Simulation summary

Task: estimate the r2SCAN+rVV10 result for the reaction [C4H7O2]* + HfCl4 → Cl* + [C4H7O2]HfCl3 at a full inhibitor layer of butanoic acid (bound by nPrCOOH + OH* → C4H7O2* + H2O; 3.4 per nm²), less one molecule per cell, on amorphous SiO2 with 4.1 OH/nm² (1.45 nm² supercell) (remark: an unconfirmed saddle; one patch of a glass that a learned potential made; the slab has a lower form).
Answer: Bader charge of the reacting Si atom at the transition state 3.30 e, Bader charge of the reacting O atom at the transition state -1.28 e, Bader charge of the reacting Hf atom at the transition state 2.56 e and Bader charge of the reacting Cl atom at the transition state -0.68 e